First-principles data

Crystal, Symmetry, Functional, Calculated Eg (with SOC) [eV]
ordered SnTe0.8Se0.2, "I4/mmm, No. 139", hybrid DFT (HSE06), 0.11
Ba5Pb3Cl, C2/m, DFT (r2SCAN), 0.00
Y6BiAs2P3, "C2/m, No. 12", hybrid DFT (HSE06), 0.00
Ba3AuSn3, C2/m, DFT (r2SCAN), 0.00
La2YTe4, "I-42d, No. 122", r²SCAN+rVV10, 0.00
Hf2TiNi3PdAs4, Pm, DFT (r2SCAN), 0.00
Ba2PdBi3, "Pmm2, No. 25", r²SCAN+rVV10, 0.00
Ca3Pt7Cu2, "R-3m, No. 166", DFT (r2SCAN), 0.00
YSc3Sb4, "Cmmm, No. 65", hybrid DFT (HSE06), 0.00
BaSbF, P21/m, hybrid DFT (HSE06), 0.00
NaBa4Sb3O12, "Im-3m, No. 229", hybrid DFT (HSE06), 3.58
HgMn5Cl12, "C2/m, No. 12", hybrid DFT (HSE06), 3.71
Zr6Ir2N, "P2_1/c, No. 14", DFT (r2SCAN), 0.00
Ca6Bi2NS, "Fm-3m, No. 225", r²SCAN+rVV10, 0.00
La4B2CI5, "C2/m, No. 12", hybrid DFT (HSE06), 0.00
Ta5FeRu6, "Immm, No. 71", DFT (r2SCAN), 0.00